At the SevenNet-0 (machine-learned potential) level, monoclinic Au₂Sc₃Sn₂Zn₂ (space group Cm, monoclinic) shows a volume of 20.0 Å³ per atom. According to PET-OMat-S (machine-learned potential), tetragonal Al₄Cu₅Ga (space group P4/mmm, tetragonal) has a formation energy of -0.13 eV atom⁻¹. At the HSE06+BSE level, orthorhombic HfO₄Sn (space group Cmmm, orthorhombic) shows a real part of the complex refractive index at 589 nm with excitonic effects of 2.052. According to DFT-PBEsol, rhombohedral Be₂S₇Zn₅ (space group R3m, rhombohedral) ((0001) plane strained biaxially by +1%) has a hole conductivity effective mass (directional harmonic mean) of 0.517 m_0, a strain energy per atom of 1.632 meV atom⁻¹ and a mean in-plane normal stress in the tension-positive convention of 1.606 GPa.